{"formula": "MgLaAg2", "sg": "R-3m", "xc": "r2SCAN", "elastic modulus C13 [GPa]": 44.59, "elastic modulus C33 [GPa]": 60.46, "elastic modulus C44 [GPa]": 24.34, "Poisson's ratio (Voigt–Reuss–Hill average)": 0.332, "v_L (polycrystal) [km s⁻¹]": 3.591, "isotropic aggregate V_S [km s⁻¹]": 1.801}